PET-OMat-S (machine-learned potential) gives NaScZn4P4 [P2/m] a Hill shear modulus of 43.74 GPa, an E_VRH of 108.3 GPa, a polycrystalline Poisson's ratio ν (Hill average) of 0.238, a polycrystalline longitudinal sound velocity of 5.538 km s⁻¹, a polycrystalline shear wave velocity of 3.247 km s⁻¹ and a Debye temperature Θ_D from the average sound velocity of 407.8 K.